According to r²SCAN, tetragonal Mg3CaSr2 (P4/mmm) has a nearest neighbours (Ca–Mg) of 3.45 Å and a nearest neighbours (Sr–Mg) of 3.62 Å.
At the r²SCAN level, orthorhombic ordered Ba0.5Sr0.5Mg5 (Pmmm) shows a nearest neighbours (Mg–Mg) of 3.07 Å, a nearest neighbours (Sr–Mg) of 3.58 Å and a nearest neighbours (Ba–Mg) of 3.65 Å.
At the r²SCAN level, tetragonal Bi2TmO4I (P4/mmm) shows a nearest neighbours (Bi–O) of 2.23 Å, a nearest neighbours (Tm–O) of 2.36 Å and a nearest neighbours (Bi–I) of 3.64 Å.
At the r²SCAN+U level, Na2Ni(SeO3)2 (P-3) shows a nearest neighbours (Se–O) of 1.71 Å, a nearest neighbours (Ni–O) of 2.13 Å and a nearest neighbours (Na–O) of 2.55 Å.
At the r²SCAN+rVV10 level, Y5As4Te (Immm) shows a nearest neighbours (Y–As) of 2.82 Å and a nearest neighbours (Y–Te) of 2.94 Å.
According to r²SCAN+rVV10, RbKBr2 (R-3m) has a nearest neighbours (K–Br) of 3.29 Å and a nearest neighbours (Rb–Br) of 3.41 Å.
According to r²SCAN, orthorhombic ordered Zr0.75Ti0.25 (Imm2) has a nearest neighbours (Zr–Ti) of 3.07 Å.
According to r²SCAN, orthorhombic Al5Au3Sr2 (Ibam) has a nearest neighbours (Au–Al) of 2.59 Å and a nearest neighbours (Sr–Al) of 3.29 Å.
At the r²SCAN level, FeSn2 (I4/mcm) shows a nearest neighbours (Fe–Fe) of 2.66 Å and a nearest neighbours (Fe–Sn) of 2.81 Å.
According to r²SCAN, Mg2RhPd (P4/mmm) has a nearest neighbours (Mg–Pd) of 2.70 Å and a nearest neighbours (Mg–Rh) of 2.70 Å.
According to r²SCAN, cubic GaGd3N (Pm-3m) has a nearest neighbours (Gd–N) of 2.40 Å and a nearest neighbours (Gd–Ga) of 3.40 Å.
At the r²SCAN level, SrPd2Sn (Pnma) shows a nearest neighbours (Pd–Sn) of 2.69 Å and a nearest neighbours (Sr–Pd) of 3.10 Å.